crystal, space group, functional, result
Au1 Ge2, Fm-3m, DFT (PBEsol), density of states within about 0.2 eV of the Fermi level 0.520 states/eV per atom; mean Fermi velocity 8.587 10⁵ m/s
Bi1 Ca6 N2 Si1, Fm-3m, SCAN, density of states within about 0.2 eV of the Fermi level 0.486 states/eV per atom